Calculated properties

Q: What does SevenNet-l3i5 (machine-learned potential) give for Cs1 Nd1 O2 [R-3m, No. 166]?
A: The energy of formation is -2.52 eV per atom.

Task: estimate the r2SCAN+D4 result for Al1 Ga1 O4 Po1 [I-4m2, No. 119].
Answer: energy of formation -1.90 eV per atom

Q: What does HSE06 hybrid DFT give for S4 Sc1 Y3 [Pm-3m, No. 221] (remark: doubtful: it includes the strain energy of another functional's geometry)?
A: The energy of formation is -2.12 eV per atom.

Task: estimate the r2SCAN+D3(BJ) result for As3 C2 Cu1 [Cmcm, No. 63].
Answer: energy of formation 0.97 eV per atom

Task: estimate the r2SCAN meta-GGA result for As1 La1 S1 Sr1 [R3m, No. 160].
Answer: energy of formation -2.09 eV per atom

Q: What does mBEEF give for Cs1 Li1 Se1 [P4<sub>2</sub>/mmc, No. 131]?
A: The energy of formation is -0.81 eV per atom.

Q: What does DFT (PBEsol) give for Cd6S5Se [C2/m]?
A: The energy of formation is -0.54 eV per atom.

Task: estimate the WC result for Au1 Ga1 Li1 Y1 [F-43m, No. 216].
Answer: energy of formation -0.61 eV per atom

Q: What does DFT (PBEsol) give for VMoIr6 [Fm-3m]?
A: The energy of formation is -0.39 eV per atom.

Task: estimate the rSCAN result for CaOBr [C2/m] (remark: doubtful: it includes the strain energy of another functional's geometry).
Answer: energy of formation -2.26 eV per atom

Q: What does N12 give for Sn1 Ta3 [P4/mmm, No. 123]?
A: The energy of formation is -0.04 eV per atom.

Q: What does HSE06 hybrid DFT give for Cd3 Rh4 Ti1 [P4/mmm, No. 123]?
A: The energy of formation is -0.49 eV per atom.

Q: What does HSE06 hybrid DFT give for La1 N4 Sc3 [P-6m2, No. 187] (remark: doubtful: it includes the strain energy of another functional's geometry)?
A: The energy of formation is -1.67 eV per atom.

Task: estimate the DFT (PBEsol) result for Al3 Ga2 Se8 [C2/m, No. 12].
Answer: energy of formation -0.64 eV per atom

Q: What does r2SCAN meta-GGA give for Hf2 Se2 Te4 W1 [P3m1, No. 156] (remark: doubtful: it includes the strain energy of another functional's geometry)?
A: The energy of formation is -0.77 eV per atom.

Task: estimate the r2SCAN meta-GGA result for ordered Y<sub>2</sub>As<sub>0.5</sub>Sb<sub>0.5</sub>Bi [Cmmm, No. 65].
Answer: energy of formation -1.34 eV per atom

Q: What does r2SCAN meta-GGA give for Al3 As1 P1 Sb1 [C222<sub>1</sub>, No. 20]?
A: The energy of formation is -0.52 eV per atom.

Task: estimate the optB88-vdW result for NiAlGe [F-43m].
Answer: energy of formation -0.42 eV per atom

Q: What does PET-OMAD-S (machine-learned potential) give for ε-Cu3Sn [Pmmn]?
A: The energy of formation is -0.02 eV per atom.
In the lab, it shows a formation enthalpy of -32.8 kJ/mol (orthorhombic Cu3Ti type).

Q: What does vdW-DF3-opt2 give for Mg1 Sc2 Ti1 [P4/mmm, No. 123]?
A: The energy of formation is 0.00 eV per atom.

Q: What does DFT (PBEsol) give for Ga1 Pd1 Ru1 Zr1 [I-4m2, No. 119]?
A: The energy of formation is -0.65 eV per atom.

Q: What does r2SCAN meta-GGA give for Ga1 In2 S6 Sc1 [Pm, No. 6]?
A: The energy of formation is -1.10 eV per atom.

Q: What does DFT (PBEsol) give for wolframite-type ScNbO<sub>4</sub> [P2/c, No. 13]?
A: The energy of formation is -3.16 eV per atom.

Task: estimate the PET-OMat-S (machine-learned potential) result for Fe1 Ni1 Zr4 [P4/mmm, No. 123].
Answer: energy of formation -0.18 eV per atom